| formula | space group | functional | mass density [g/cm3] | energy relative to competing phases [meV atom⁻¹] | density of states at the Fermi level [per eV per atom] |
|---|---|---|---|---|---|
| HoPaAl4 | P6/mmm, hexagonal | DFT-r2SCAN | 6.79 | 89 | 0.74 |